DFT results

| Compound | System | Functional | Separation of the aluminum and chlorine atoms between which the reaction forms a bond [angstrom] | Al-Cl Mayer bond order (bond formed by the reaction) |
|---|---|---|---|---|
| the reactant complex of the gas-phase ligand exchange RhHCl2 + AlH3 → RhH2Cl + AlH2Cl | triplet | ωB97X-D3(BJ) | 3.63 | 0.00 |